an As dangling bond (backed by one Al, one Ga and one In) with O in place of the As near the interface of Al2O3 on As-terminated In0.5Ga0.5As(001) (depth 0.8 Å in In0.5Ga0.5As from interface 2, between its lower As-terminated (001) face and Al2O3) was studied in TASK (remark: one site in one model; shallow levels aren't counted), where its stable charge state at the VBM of In0.5Ga0.5As equals 0.00 e and its favored charge state under n-type-limit conditions, E_F = E_C of In0.5Ga0.5As equals -2 e.